With hybrid DFT (HSE06), we obtain for Ti on Mg's site next to a vacancy of O in MgO (Fm-3m) (charge 0, spin 1, about C4v symmetry, nucleus: Mg with 5 O at 2.09 to 2.12 Å, 2.9 Å from the atom with the most spin, mean of 4 alike) an e²qQ/h for ²⁵Mg of -1.01 MHz, an asymmetry parameter η of 0.13, a site spin magnetisation (Voronoi-cell integration) of 0.038 electrons, a s contribution to the site's PAW-sphere spin magnetisation of 0.001 electrons, a p-orbital spin population in the atom's PAW sphere of 0.003 electrons and a d-projected spin magnetization within the atom's PAW sphere of 0.002 electrons.